Simulation summary

With SevenNet-l3i5+D3(BJ) (machine-learned potential), we obtain for phenacite-type germanium(IV) nitride (+1.5% uniaxial strain along [0001]) an energy relative to the unstrained cell of 2.803 meV/atom and a uniaxial stress, positive in tension of 4.760 GPa.